Simulation summary

Crystal	Symmetry	Case	Method	Remark	Result
a-Al₂O₃ on monolayer MoS₂	-	Al atom (bonded to 3 O at 1.71 to 1.86 Å and 1 S at 2.23 Å; bonded to the added S; 2.1 Å into the amorphous Al2O3 from the interface) at S on O's site (charge 0; 1.0 Å into the amorphous Al2O3 from the interface) in a stack	HSE06 ΔSCF on HSE06+D3(BJ) geometries	atoms' shifts narrowly missed their lab check; one small model of the interface; the frozen core made Al's shifts 12% off in test molecules	aluminum 2p binding energy minus its average over the interior of the amorphous Al₂O₃ lacking the defect -0.92 eV
amorphous Al2O3 on amorphous SiO2	-	Al atom (bonded to 4 O at 1.73 to 1.85 Å; 2.3 Å from the defect's centre; 3.6 Å into the amorphous Al2O3 from the interface) at an O vacancy (charge 0; 5.2 Å into the amorphous Al2O3 from the interface) in a stack	PBEsol ΔSCF on HSE06 geometries	atoms' shifts narrowly missed their lab check; one small model of the interface; the frozen core made Al's shifts 12% off in test molecules	EB(Al 2p, with defect) − EB(Al 2p, same atom without defect) -0.40 eV; Al 2p binding-energy shift excluding final-state screening, vs. the same atom with no defect 0.04 eV; final-state component of the Al 2p CLS vs. the same atom in the defect-free cell -0.44 eV
Al₂O₃ on arsenic-terminated (001) In₀.₅Ga₀.₅As	-	Al atom (bonded to 5 O at 1.84 to 2.12 Å and 1 As at 2.73 Å; bonded to the added O; 1.4 Å into the amorphous Al2O3 from the interface) at an As dangling bond (backed by one Al, one Ga and one In) with added OH (charge -1; spin moment 1 μB; 0.1 Å into the In0.5Ga0.5As from the interface) in a stack	r2SCAN ΔSCF on HSE06 geometries	atoms' shifts narrowly missed their lab check; one small model of the interface; the alloy is an ordered stand-in; the mean of any spin-split line; the passivant doesn't stay bonded at the defect; the defect has rebonded away from its first site; the frozen core made Al's shifts 12% off in test molecules	EB(Al 2p, with defect) − EB(Al 2p, same atom without defect) -0.47 eV
Al₂O₃ on (0001) Al₀.₂₅Ga₀.₇₅N	-	Al atom (bonded to 1 H at 1.69 Å and 4 O at 1.80 to 1.88 Å; bonded to the added H; 1.7 Å into the amorphous Al2O3 from the interface at the Ga face (0001) of Al0.25Ga0.75N) at interstitial H (charge -1; 0.3 Å into the amorphous Al2O3 from the interface at the Ga face (0001) of Al0.25Ga0.75N) in a stack	r2SCAN ΔSCF on HSE06 geometries	atoms' shifts narrowly missed their lab check; one small model of the interface; the glass has partly ordered; the frozen core made Al's shifts 12% off in test molecules; includes this model's interface dipole	Al 2p XPS chemical shift relative to the average binding energy inside defect-free Al₀.₂₅Ga₀.₇₅N 0.06 eV
Si3N4 on the polar faces of Al0.25Ga0.75N	-	Al atom (bonded to 1 H at 1.75 Å and 4 N at 1.93 to 2.00 Å; bonded to the added H; 3.2 Å into the Al0.25Ga0.75N from the interface at the metal face (0001) of Al0.25Ga0.75N) at interstitial H (charge -1; 2.6 Å into the Al0.25Ga0.75N from the interface at the metal face (0001) of Al0.25Ga0.75N) in a stack	r2SCAN ΔSCF on HSE06 geometries	atoms' shifts narrowly missed their lab check; one small model of the interface; the frozen core made Al's shifts 12% off in test molecules	EB(Al 2p, with defect) − EB(Al 2p, same atom without defect) -0.67 eV
ZrSiO₄	No. 141	vacancy–Al complex (V_O–Al_Si), charge +1, atom: Al with 4 O at 1.71 to 1.97 Å, part of the defect	PBEsol ΔSCF on r2SCAN geometries	such values missed their lab check, which had only other elements	Al 2p core-level binding energy shift relative to substitutional Al on the Si site in charge state -1 1.27 eV
amorphous Al2O3 between Mo(110) electrodes with 6.2 more O per nm²	-	Al atom (bonded to 5 O at 1.81 to 1.94 Å; bonded to the added O; 2.6 Å into the amorphous Al2O3 from the electrode's outer plane) at interstitial O (1.1 Å outside the electrode's outer plane) in a stack	r2SCAN ΔSCF	atoms' shifts narrowly missed their lab check; one small model of the interface; the stack has a lower, rebuilt form; the shift's zero is unsure by a few tenths of an eV; the frozen core made Al's shifts 12% off in test molecules	Al 2p XPS peak shift toward higher binding energy relative to the mean line of defect-free a-Al₂O₃ at 3–5.5 Å from the metal -0.25 eV
hexagonal BN	-	O–Al complex (O_N–Al_B), at the measured lattice, charge -1, atom: Al with 2 N at 1.82 Å, 1 O at 1.91 Å and 1 B at 2.16 Å, part of the defect	r2SCAN ΔSCF	such values missed their lab check, which had only other elements	Al 2p core-level binding energy shift relative to substitutional Al on the B site in charge state 0 -1.43 eV; Al 2p initial-state CLS vs. Al_B (q = 0) -1.15 eV; final-state contribution to the Al 2p core-level shift relative to Al on the B site in charge state 0 -0.28 eV
amorphous Al2O3 on amorphous InGa3Zn2O8	-	Al atom (bonded to 5 O at 1.76 to 2.04 Å; 2.2 Å from the defect's centre; 2.5 Å into the amorphous Al2O3 from the interface) at an O vacancy (charge +2; 1.9 Å into the amorphous Al2O3 from the interface) in a stack	PBEsol ΔSCF on HSE06 geometries	atoms' shifts narrowly missed their lab check; one small model of the interface; the frozen core made Al's shifts 12% off in test molecules	EB(Al 2p, with defect) − EB(Al 2p, same atom without defect) 1.14 eV; Al 2p binding-energy shift excluding final-state screening, vs. the same atom with no defect 1.11 eV; final-state component of the Al 2p CLS vs. the same atom in the defect-free cell 0.03 eV